## amorphous In-Ga-Zn-O (In:Ga:Zn = 4:1:1), O atom (bonded to 2 In and 2 Zn; 2.87 Å from the defect) at an O vacancy holding one H (charge -1; as H on metal; the missing O was bonded to 3 In and 1 Zn; nearest metals Ga at 1.7 Å, In at 1.7 Å, In at 2.5 Å, In at 2.9 Å and Zn at 3.2 Å)
DFT (r2SCAN) results
remark: such values missed their lab check; a learned potential made the glass; metals trap two of the electrons, and in HSE06 such forms are almost never as stable as charge +1
quadrupole coupling C_Q of ¹⁷O: 2.44 MHz
field-gradient asymmetry η: 0.83

## amorphous Ga-Zn-O with Ga:Zn = 5:1, O atom (bonded to 2 Ga and 1 Zn; 3.89 Å from the defect) at interstitial H (charge -1; as a hydroxyl; nearest metals Ga at 2.4 Å, Ga at 2.6 Å, Ga at 2.6 Å, Ga at 2.8 Å and Zn at 2.8 Å)
LAK on r2SCAN geometries results
remark: such values missed their lab check; a learned potential made the glass; it may ionize in a larger cell; metals trap two of the electrons, and in HSE06 such forms are almost never as stable as charge +1; includes a lasting rearrangement of the glass
quadrupole coupling C_Q of ¹⁷O: 5.16 MHz

## amorphous In-Ga-Zn-O (In:Ga:Zn = 1:1:2), O atom (bonded to 1 In and 2 Ga; 3.28 Å from the defect) at an O vacancy (charge +2; the missing O was bonded to 1 In, 1 Ga and 2 Zn; nearest metals Zn at 2.4 Å, In at 2.5 Å, Zn at 2.7 Å, Zn at 2.9 Å and Ga at 3.0 Å)
LAK on r2SCAN geometries results
remark: such values missed their lab check; a learned potential made the glass; includes a lasting rearrangement of the glass
quadrupole coupling C_Q of ¹⁷O: 4.77 MHz

## amorphous Ga-Zn-O with Ga:Zn = 2:1, O atom (bonded to 3 Ga and 1 Zn; 2.74 Å from the defect) at interstitial H (charge +1; as a hydroxyl; nearest metals Zn at 2.2 Å, Zn at 2.4 Å, Zn at 2.5 Å, Ga at 2.7 Å and Zn at 2.9 Å)
HSE06 on r2SCAN geometries results
remark: such values missed their lab check; a learned potential made the glass
quadrupole coupling C_Q of ¹⁷O: -1.99 MHz

## InGaZnO4 quenched into the amorphous state at 270 K ps⁻¹, O atom (bonded to 3 In and 1 Ga at 1.84 to 2.56 Å), sample 1, generated by quenching, no defect introduced
DFT (r2SCAN) results
remark: such values missed their lab check; a learned potential made the glass
quadrupole coupling C_Q of ¹⁷O: 2.66 MHz
field-gradient asymmetry η: 0.39

## amorphous In-Ga-Zn-O (In:Ga:Zn = 10:1:1), O atom (bonded to 3 In and 1 Zn; 3.60 Å from the defect) at an O vacancy (charge 0; the missing O was bonded to 3 In; nearest metals In at 1.7 Å, In at 2.1 Å, In at 2.1 Å, In at 3.1 Å and In at 3.6 Å)
LAK on r2SCAN geometries results
remark: such values missed their lab check; a learned potential made the glass
quadrupole coupling C_Q of ¹⁷O: 3.45 MHz

## amorphous In-Ga-Zn-O (In:Ga:Zn = 1:3:6), O atom (bonded to 2 In and 1 Zn; 3.24 Å from the defect) at an O vacancy (charge 0; the missing O was bonded to 1 Ga and 3 Zn; nearest metals Zn at 1.5 Å, Ga at 1.5 Å, Zn at 2.0 Å, Zn at 2.3 Å and Zn at 3.4 Å)
DFT (r2SCAN) results
remark: such values missed their lab check; a learned potential made the glass
quadrupole coupling C_Q of ¹⁷O: 5.98 MHz
field-gradient asymmetry η: 0.34

## amorphous In-Ga-Zn oxide (In:Ga:Zn = 5:1:3), O atom (neighbours In at 2.10 Å (which has 6 O), In at 2.11 Å (6 O), Zn at 2.20 Å (4 O), Zn at 2.22 Å (4 O); 2.58 Å from the defect) at interstitial H (charge -1; as H on metal; nearest metals Zn at 1.7 Å, Zn at 1.8 Å, Zn at 1.9 Å, In at 3.3 Å and In at 3.3 Å)
DFT (r2SCAN) results
remark: such values missed their lab check; a learned potential made the glass; usually not the lowest form at this charge; the sign means little, as η is near 1
quadrupole coupling C_Q of ¹⁷O: -3.86 MHz
field-gradient asymmetry η: 0.94

## amorphous In-Ga-Zn-O (In:Ga:Zn = 1:2:1), O atom (bonded to 2 Ga and 1 Zn; 2.84 Å from the defect) at an O vacancy holding two H (charge +2; as one H on metal and a hydroxyl; the missing O was bonded to 1 In, 2 Ga and 1 Zn; nearest metals Zn at 1.8 Å, In at 2.0 Å, Ga at 2.4 Å, Ga at 2.8 Å and Ga at 3.2 Å)
DFT (r2SCAN) results
remark: such values missed their lab check; a learned potential made the glass; includes a lasting rearrangement of the glass
quadrupole coupling C_Q of ¹⁷O: 5.74 MHz
field-gradient asymmetry η: 0.25

## amorphous In-Zn-O with In:Zn = 1:3, O atom (bonded to 1 In and 3 Zn; 3.19 Å from the defect) at an O vacancy (charge +2; the missing O was bonded to 1 In and 3 Zn; nearest metals Zn at 2.1 Å, In at 2.2 Å, Zn at 2.3 Å, Zn at 2.4 Å and In at 3.4 Å)
LAK on r2SCAN geometries results
remark: such values missed their lab check; a learned potential made the glass; includes a lasting rearrangement of the glass
quadrupole coupling C_Q of ¹⁷O: -1.68 MHz

## amorphous In-Ga-Zn oxide (In:Ga:Zn = 1:3:2), O atom (bonded to 2 Ga and 1 Zn; 3.25 Å from the defect) at interstitial H (charge -1; as a hydroxyl; nearest metals Ga at 2.4 Å, Ga at 2.5 Å, Zn at 2.6 Å, Zn at 2.7 Å and In at 2.8 Å)
LAK on r2SCAN geometries results
remark: such values missed their lab check; a learned potential made the glass; metals trap two of the electrons, and in HSE06 such forms are almost never as stable as charge +1
quadrupole coupling C_Q of ¹⁷O: 5.06 MHz

## a-In2O3, O atom (bonded to 3 In; 3.03 Å from the defect) at an O vacancy holding one H (charge +1; as H on metal; the missing O was bonded to 3 In; nearest metals In at 2.3 Å, In at 2.7 Å, In at 2.8 Å, In at 2.8 Å and In at 3.6 Å)
DFT (r2SCAN) results
remark: such values missed their lab check; a learned potential made the glass
quadrupole coupling C_Q of ¹⁷O: 5.28 MHz
field-gradient asymmetry η: 0.33

## amorphous In-Ga-O with In:Ga = 1:5, O atom (bonded to 3 Ga; 2.45 Å from the defect) at an O vacancy (charge 0; the missing O was bonded to 2 In and 2 Ga; nearest metals In at 2.0 Å, In at 2.0 Å, Ga at 2.1 Å, Ga at 2.5 Å and Ga at 3.1 Å)
HSE06 on r2SCAN geometries results
remark: such values missed their lab check; a learned potential made the glass
quadrupole coupling C_Q of ¹⁷O: 6.64 MHz

## amorphous In-Ga-Zn-O (In:Ga:Zn = 3:1:1), O atom (bonded to 3 In; 3.23 Å from the defect) at an O vacancy holding one H (charge -1; as H on metal; the missing O was bonded to 3 In and 1 Ga; nearest metals Ga at 1.7 Å, In at 2.4 Å, In at 2.6 Å, In at 2.9 Å and In at 3.4 Å)
DFT (r2SCAN) results
remark: such values missed their lab check; a learned potential made the glass; it may ionize in a larger cell; metals trap two of the electrons, and in HSE06 such forms are almost never as stable as charge +1; includes a lasting rearrangement of the glass
quadrupole coupling C_Q of ¹⁷O: 4.86 MHz
field-gradient asymmetry η: 0.26

## amorphous In-Ga-Zn-O (In:Ga:Zn = 3:1:2), O atom (bonded to 1 In and 3 Zn; 3.89 Å from the defect) at an O vacancy holding one H (charge +1; as H on metal; the missing O was bonded to 2 In and 1 Ga; nearest metals Ga at 1.8 Å, In at 2.2 Å, In at 2.4 Å, Ga at 3.4 Å and Zn at 3.5 Å)
HSE06 on r2SCAN geometries results
remark: such values missed their lab check; a learned potential made the glass; the sign means little, as η is near 1
quadrupole coupling C_Q of ¹⁷O: 2.90 MHz

## amorphous In-Ga-Zn oxide (In:Ga:Zn = 4:2:3), O atom (bonded to 3 In at 2.09 to 2.15 Å) (the lower in coupling of 2 such), defect-free, quenched sample 3
r2SCAN with semicore states results
remark: such values missed their lab check; a learned potential made the glass
quadrupole coupling C_Q of ¹⁷O: 5.39 MHz

## amorphous Ga-Zn-O with Ga:Zn = 1:2, O atom (bonded to 1 Ga and 2 Zn at 1.81 to 1.94 Å) (the higher in coupling of 2 such), sample 1, generated by quenching, no defect introduced
LAK on r2SCAN geometries results
remark: such values missed their lab check; a learned potential made the glass
quadrupole coupling C_Q of ¹⁷O: 4.61 MHz

## amorphous In-Ga-O with In:Ga = 1:1, O atom (bonded to 1 In and 3 Ga; 2.50 Å from the defect) at an O vacancy holding one H (charge -1; as H on metal; the missing O was bonded to 1 In and 2 Ga; nearest metals Ga at 1.9 Å, Ga at 2.0 Å, In at 2.2 Å, In at 3.1 Å and Ga at 3.2 Å)
DFT (r2SCAN) results
remark: such values missed their lab check; a learned potential made the glass; it may ionize in a larger cell; metals trap two of the electrons, and in HSE06 such forms are almost never as stable as charge +1
quadrupole coupling C_Q of ¹⁷O: 3.42 MHz
field-gradient asymmetry η: 0.81

## amorphous In-Zn-O with In:Zn = 1:2, O atom (bonded to 1 In and 3 Zn; 3.92 Å from the defect) at interstitial H (charge +1; as a hydroxyl; nearest metals Zn at 2.4 Å, Zn at 2.6 Å, Zn at 2.6 Å, Zn at 2.6 Å and Zn at 2.7 Å)
DFT (r2SCAN) results
remark: such values missed their lab check; a learned potential made the glass; the structure isn't a minimum in HSE06
quadrupole coupling C_Q of ¹⁷O: 3.04 MHz
field-gradient asymmetry η: 0.53

## a-Ga2O3, O atom (neighbours Ga at 1.87 Å (which has 4 O), Ga at 1.88 Å (5 O), Ga at 1.89 Å (4 O); 2.4 Å from the defect) at an O vacancy (charge 0; the missing O was bonded to 4 Ga; nearest metals Ga at 1.5 Å, Ga at 1.8 Å, Ga at 2.3 Å, Ga at 2.3 Å and Ga at 3.4 Å)
DFT (r2SCAN) results
remark: such values missed their lab check; a learned potential made the glass
quadrupole coupling C_Q of ¹⁷O: 7.29 MHz
field-gradient asymmetry η: 0.14

## amorphous In-Zn-O with In:Zn = 5:1, O atom (bonded to 3 In and 1 Zn; 2.63 Å from the defect) at an O vacancy holding two H (charge 0; as two H on metals; the missing O was bonded to 3 In; nearest metals In at 2.0 Å, In at 2.1 Å, In at 2.3 Å, In at 2.8 Å and In at 3.3 Å)
LAK on r2SCAN geometries results
remark: such values missed their lab check; a learned potential made the glass
quadrupole coupling C_Q of ¹⁷O: 4.47 MHz

## amorphous In-Ga-Zn-O (In:Ga:Zn = 1:1:4), O atom (bonded to 1 In and 3 Zn; 2.91 Å from the defect) at an O vacancy (charge 0; the missing O was bonded to 1 In, 1 Ga and 1 Zn; nearest metals Ga at 1.4 Å, Zn at 1.5 Å, In at 2.8 Å, Ga at 3.3 Å and Zn at 3.5 Å)
LAK on r2SCAN geometries results
remark: such values missed their lab check; a learned potential made the glass
quadrupole coupling C_Q of ¹⁷O: -3.15 MHz

## amorphous In-Zn-O with In:Zn = 1:1, O atom (bonded to 2 In and 1 Zn at 2.01 to 2.24 Å), sample 1, generated by quenching, no defect introduced
LAK on r2SCAN geometries results
remark: such values missed their lab check; a learned potential made the glass
quadrupole coupling C_Q of ¹⁷O: 1.48 MHz

## amorphous Ga-Zn-O with Ga:Zn = 1:5, O atom (bonded to 2 Ga and 2 Zn at 1.90 to 2.15 Å), sample 1, generated by quenching, no defect introduced
LAK on r2SCAN geometries results
remark: such values missed their lab check; a learned potential made the glass; the sign means little, as η is near 1
quadrupole coupling C_Q of ¹⁷O: 2.64 MHz